When α-hafnium nitride bromide is calculated with HSE06+D3(BJ), the highest zone-centre vibration of the computed cell is 814.6 cm⁻¹. When Li3 O4 Rh1 [Cmmm, No. 65] (-2% (010) biaxial strain) is calculated with r2SCAN, the highest zone-centre vibration of the computed cell is 682.0 cm⁻¹, the largest spin moment on one atom is 0.916 μB, the energy relative to the unstrained cell is 4.297 meV/atom and the mean in-plane stress, positive in tension is -4.112 GPa. We ran HSE06 on Cd1 Li2 Se3 Sn1 Te1 [Cm, No. 8] and found that its highest zone-centre vibration of the computed cell is 336.7 cm⁻¹ and its energy of mixing from Li2CdSnTe4 and Li2CdSnSe4 in the I-42m structure is 6.267 meV/atom. We ran r2SCAN on Cu2 Ga1 Sr1 [C2/m, No. 12] and found that its highest zone-centre vibration of the computed cell is 228.8 cm⁻¹. We ran PET-OMat-S+D3(BJ) (machine-learned potential) on Co1 Ga2 Se4 [I-42m, No. 121] (-0.75% (001) biaxial strain) and found that its highest zone-centre vibration of the computed cell is 278.5 cm⁻¹, its energy relative to the unstrained cell is 0.603 meV/atom and its mean in-plane stress, positive in tension is -0.543 GPa. We ran r2SCAN on ordered Si<sub>0.5</sub>Sn<sub>0.25</sub>Ge<sub>0.25</sub> [Cc, No. 9] and found that its highest zone-centre vibration of the computed cell is 483.1 cm⁻¹ and its energy of mixing from SiGe and SiSn in the C2/c structure is 9.310 meV/atom. We ran r2SCAN on zinc titanium nitride (ZnTiN<sub>2</sub>) [P3m1, No. 156] and found that its highest zone-centre vibration of the computed cell is 711.6 cm⁻¹. We ran rVV10 on P2S3 [P-1] (on the lattice of As2S3) and found that its highest zone-centre vibration of the computed cell is 451.7 cm⁻¹.